oxygen vacancy near the interface of (0001)-oriented Al0.25Ga0.75N with Al2O3, amorphous Al2O3 on Al0.25Ga0.75N(0001) (Ga face), interface no. 1, 3.0 Å from the interface into the Al2O3, site with 4 Al nearest neighbours by TASK (remark: one site in one model; a lower structure may be missing; the same calculation in HSE06 missed its lab check) → transition level above valence band of Al0.25Ga0.75N (+2/+1) 2.98 eV
H interstitial at Si3N4/polar Al0.25Ga0.75N interfaces, 1.4 Å into the amorphous Si3N4 from interface 1, the metal face, (0001), of Al0.25Ga0.75N against Si3N4, bonded to 1 N at charge +1, bonded to 1 Si at charge -1 by HSE06 (remark: one site in one model; the defect moves or rebonds away from this site; this method missed its lab check) → transition level above valence band of Al0.25Ga0.75N (+1/-1) 3.08 eV, transition level below conduction band of Al0.25Ga0.75N (+1/-1) 0.64 eV, transition level above valence band of amorphous Si3N4 (+1/-1) 2.41 eV, transition level below conduction band of amorphous Si3N4 (+1/-1) 2.03 eV
Ga dangling bond (backed by three N) with added H near the interface of SiO2 on the polar faces of Al0.25Ga0.75N, 0.5 Å into Al0.25Ga0.75N from its metal-face (0001) plane, which forms interface 1 with SiO2 by r2SCAN (remark: one site in one model; a metastable level in HSE06; a lower structure may be missing; a nearby site is lower; a lower state of another sort isn't counted; the same calculation in HSE06 missed its lab check) → transition level above valence band of Al0.25Ga0.75N (+1/0) 0.27 eV